When a free-standing 2D crystal of PAsO4 (No. 62) (thickness of 2 layers) is calculated with HSE06@PBE, the theoretical band gap E_g is 5.9 eV.

When a substitutional selenium impurity at the sulfur site (SeS) (site 3 of 3) in WReS3Te (No. 11) (1 in every 12 substituted) is calculated with r2SCAN+rVV10, the a is 5.689 Å, the cell length b is 3.208 Å, the length of lattice vector c is 13.21 Å, the ⟨d_NN⟩ (dopant site, 3-fold coordination) is 2.526 Å and the change in cell volume per atom is 0.646 %.

We ran GGA-PBEsol on the (100) surface of NbPO5 (P4/nmm) (6.5 Å film) and found that its VBM depth below vacuum is 8.1 eV.

We ran MACE-MPA-0 (machine-learned potential) on a substitutional carbon impurity at the phosphorus site (CP) in Ga3PAs2 (No. 156) (+0.5% biaxial strain in the (0001) plane (cubic {111}), 1 in 4 substituted) and found that its substitutional energy is 2.9 eV.

When a free-standing 2D crystal of AuTlI4 (No. 14) (thickness of 2 layers) is calculated with HSEsol, the theoretical band gap E_g is 0.9 eV.

We ran GGA-PBE on the (001) surface of ScTaO4 (C2/m) (19.5 Å film) and found that its theoretical band gap E_g is 3.4 eV.

We ran GGA-PBEsol on PtNiAl2 (No. 31) (remark: doubtful: it includes the strain energy of another functional's geometry) and found that its E_f is -0.8 eV/atom.

We ran DFT-LDA on a free-standing 2D crystal of SnSSe (No. 12) (1 layer thick) and found that its E_f is -0.3 eV/atom.

We ran SevenNet-0 (machine-learned potential) on millerite-type NiSe and found that its E_f is -0.3 eV/atom. Measurements on NiSe (phase not stated) find a formation enthalpy of -14.1 kcal/mol (298 K).

When the (010) surface of TiCoSi (Pnma) (3.7 Å film) is calculated with GGA-PBEsol, the average distance from each atom to its closest neighbor is 2.326 Å, the geometric slab thickness excluding atomic radii is 2.034 Å and the shortest nearest-neighbor distance is 2.311 Å.

We ran optB88-vdW on a neutral sulfur-site vacancy (VS) in a sheet of TaS2 (simulation box of 36 atoms) (remark: doubtful) and found that its vacuum work function is 5.2 eV.

When a neutral Ga-on-Al antisite in GaAlPSb (R3m) (28-atom cell) is calculated with GGA-PBE, the near-Fermi-level density of states (DOS, window half-width ≈ 0.4 eV) is 0.054 states/eV per atom.

When a (001) slab of MnAu2 (No. 139) (t_film = 4.3 Å) is calculated with GGA-PBEsol, the magnetization M is 1.5 Bohr magnetons per atom.

When hcp Mg (P63/mmc) is calculated with PBE+D3(BJ) (remark: doubtful), the average electron speed at the Fermi level is 9.286 10⁵ m/s.

When a neutral Al interstitial in InGaAlP3 (P3m1) (24-atom cell, from the pure elements) is calculated with r²SCAN (remark: doubtful: it includes the strain energy of another functional's geometry), the formation enthalpy is 3.1 eV.

We ran rVV10 on a free-standing 2D crystal of MoSeTe (No. 186) (1 layer thick) and found that its average distance from each atom to its closest neighbor is 2.640 Å, its separation of the outermost nuclei along the surface normal is 3.516 Å and its a is 3.472 Å.

We ran GGA-PBE on the (101) surface of β-MoGe2 (I4/mmm) (9.3 Å film) and found that its surface energy is 1.5 J/m².

When a substitutional aluminum impurity at the silicon site (AlSi) in ordered Si0.5Ge0.5 (No. 51) (-1.2% biaxial strain in the (100) plane (cubic {110}), 1 in 16 substituted) is calculated with GGA-PBEsol, the a is 3.972 Å, the cell length b is 3.888 Å, the length of lattice vector c is 5.485 Å, the ⟨d_NN⟩ (dopant site, 4-fold coordination) is 2.430 Å and the change in cell volume per atom is 0.554 %.

When a free-standing 2D crystal of ordered SnS1.5Se0.5 (No. 8) (thickness of 2 layers) is calculated with HSE06@PBE (remark: doubtful), the VBM depth below vacuum is 6.6 eV.

When a free-standing 2D crystal of Bi4InSbTe9 (No. 8) (1 layer thick) is calculated with r2SCAN+D4 (remark: doubtful), the EA is 4.6 eV.

We ran GGA-PBE on a neutral oxygen-site vacancy (VO) (site 2 of 4) in TiIr3O8 (No. 10) (simulation box of 24 atoms) and found that its near-Fermi-level density of states (DOS, window half-width ≈ 0.4 eV) is 0.447 states/eV per atom.

When HfWC (No. 156) is calculated with GGA-PBEsol, the minimum optical phonon frequency ω_min at the Γ point (imaginary modes negative) is 118.4 cm-1.

We ran GGA-PBEsol on ordered In0.6Ga0.2Al0.2P (No. 160) (remark: without LO-TO splitting) and found that its highest phonon wavenumber at q = 0 (without LO–TO splitting) is 436 cm-1.

When a substitutional arsenic impurity at the sulfur site (AsS) in MgIn2S4 (No. 141) (1 in every 16 substituted) is calculated with DFT-LDA, the theoretical widest band gap in the vicinity of the Fermi level is 0.870 eV and the theoretical energy of the lowest unoccupied state relative to the highest occupied state is 0.000 eV.

We ran DFT-LDA on a (110) slab of ordered Ta0.5Nb0.5C (No. 123) (t_film = 4.4 Å) and found that its average distance from each atom to its closest neighbor is 2.119 Å, its geometric slab thickness excluding atomic radii is 2.243 Å and its shortest nearest-neighbor distance is 2.103 Å.

When a sheet of MoSeS (C2/m) (2 layers) is calculated with PBE+D3(BJ), the average distance from each atom to its closest neighbor is 2.441 Å, the separation of the outermost nuclei along the surface normal is 9.739 Å and the mean layer spacing is 6.290 Å.

We ran GGA-PBE on a neutral aluminum-site vacancy (VAl) (site 3 of 3) in TiTaAl6 (No. 65) (simulation box of 32 atoms) and found that its near-Fermi-level density of states (DOS, window half-width ≈ 0.4 eV) is 0.420 states/eV per atom.

When a (110) slab of Fe2PtNi (No. 47) (t_film = 6.3 Å) is calculated with GGA-PBE, the vacuum work function is 4.9 eV.

When a neutral titanium-site vacancy (VTi) in Li5TiP3 (No. 2) (36-atom simulation cell, with respect to the elemental phases) is calculated with MS2 (remark: doubtful: it includes the strain energy of another functional's geometry), the formation enthalpy is 5.9 eV.

We ran DFT-LDA on a (10-10) slab of AgPd2AuSn2 (No. 164) (t_film = 4.0 Å) (remark: doubtful: it includes the strain energy of another functional's geometry) and found that its surface energy is 1.2 J/m².

We ran GGA-PBEsol on CuAlTe2 (No. 156) and found that its a is 4.236 Å and its length of lattice vector c is 6.963 Å.

When a substitutional yttrium impurity at the zirconium site (YZr) (site 2 of 2) in ordered Hf0.25Zr0.75O2 (No. 115) (1 in every 12 substituted) is calculated with GGA-PBE (remark: doubtful), the total magnetization of the cell is 0.954 μ_B.